Calculated properties

interstitial oxygen impurity at the asymmetric Σ75 (3 -4 0)/(2 -11 10) grain boundary with 52.2° misorientation in NiAl (CsCl structure), site 17 of 141, sorted from most to least stable with an ML potential, 0.81 solute atoms nm⁻² | RPBE (remark: not checked against measurements; may depend on the cell's size) | E(segregated) − E(most stable site in bulk NiAl) -1.18 eV